DFT results

At the HSE06 level, a neutral Ta antisite on the Hf site (TaHf) (next to 6 S) in Hf2TaS4Se2 in P3m1, trigonal (36-site supercell, all Δμ = 0 relative to the elemental phases) (remark: doubtful: it includes the strain energy of another functional's geometry) shows a formation energy of 2.25 eV. According to PBEsol, a neutral Si vacancy in Ta4CoSi in P4/mcc (24-atom cell, from the pure elements) has a formation energy of 3.80 eV. At the PET-MAD-S 1.6 (machine-learned potential) level, a neutral N vacancy (VN) (next to 2 Hf and 3 Zr) in Hf4Zr3N8 in C2/m, monoclinic (30-site supercell, all Δμ = 0 relative to the elemental phases) shows a formation energy of 3.90 eV. At the optB88-vdW level, neutral interstitial Mo (Mo_i) in TaMoS2Se2 in P3m1, trigonal (36-site supercell, all Δμ = 0 relative to the elemental phases) (remark: doubtful: it includes the strain energy of another functional's geometry) shows a formation energy of 2.84 eV. At the HSE06 level, a neutral Cd antisite on the Yb site (CdYb) in YbCu4Cd in F-43m, cubic (24-site supercell, all Δμ = 0 relative to the elemental phases) (remark: doubtful: it includes the strain energy of another functional's geometry) shows a formation energy of 0.54 eV. According to r2SCAN, a neutral Bi antisite on the Te site (BiTe) in Y4GeBi2Te in P2/m, monoclinic (32-site supercell, all Δμ = 0 relative to the elemental phases) has a formation energy of 1.43 eV. According to r2SCAN, a neutral Ga antisite on the Cu site (GaCu) in BaCu2GaSe4 in I-42m, tetragonal (32-site supercell, all Δμ = 0 relative to the elemental phases) has a formation energy of -1.02 eV. At the HSE06 level, a neutral Ti vacancy (VTi) (site 2 of 2) in Cr3HfTi2N6 in P3m1, trigonal (48-site supercell, all Δμ = 0 relative to the elemental phases) (remark: doubtful: it includes the strain energy of another functional's geometry) shows a formation energy of 2.99 eV. According to mBEEF, a neutral Ca-on-Cu antisite in Ca4IrCu in C2/c (24-atom cell, from the pure elements) (remark: doubtful: it includes the strain energy of another functional's geometry) has a formation energy of 2.24 eV. According to SevenNet-l3i5 (machine-learned potential), a neutral Sn interstitial in NiSn2 in Fm-3m (24-atom cell, Sn-rich) has a formation energy of 2.69 eV. According to HSE06, a neutral H interstitial in C14 Be2W in P63/mmc (36-atom cell, Be-rich) (remark: doubtful: it includes the strain energy of another functional's geometry) has a formation energy of 0.57 eV. According to PET-MAD-S 1.6 (machine-learned potential), a neutral S vacancy (VS) in LaYS2 in R-3m, rhombohedral (28-site supercell, all Δμ = 0 relative to the elemental phases) has a formation energy of 4.81 eV. According to rVV10, neutral interstitial Sn (Sn_i) in ZrSnS4 in C2/m, monoclinic (36-site supercell, all Δμ = 0 relative to the elemental phases) has a formation energy of 0.47 eV. At the HSE06 level, a neutral La interstitial in La2Co2Si in R-3m (35-atom cell, from the pure elements) (remark: doubtful: it includes the strain energy of another functional's geometry) shows a formation energy of 1.17 eV. According to LDA, neutral interstitial Zn (Zn_i) in Y6ZnSe5 in C2/m, monoclinic (36-site supercell, all Δμ = 0 relative to the elemental phases) (remark: doubtful: it includes the strain energy of another functional's geometry) has a formation energy of 2.07 eV. At the r2SCAN level, a neutral Zn antisite on the Ga site (ZnGa) in SrCa2Zn2Ga2 in R-3m, rhombohedral (28-site supercell, all Δμ = 0 relative to the elemental phases) shows a formation energy of 0.72 eV.